At the rSCAN level, Sr3In3SnGe2H3 in #146 shows a conduction-band effective mass of 0.26 m_0.
At the HSE06 level, Rb2TeBr2Cl2I2 in #12 (remark: doubtful) shows a conduction-band effective mass of 0.64 m_0.
According to PBEsol, BaSrCa2Zn2N4 in #38 (remark: doubtful) has a conduction-band effective mass of 0.36 m_0.
At the rVV10 level, an atomically thin sheet of HfSnS4 in #26 (1L nanosheet) (remark: doubtful: the gap is so narrow that the bands may be inverted) shows a conduction-band effective mass of 0.34 m_0.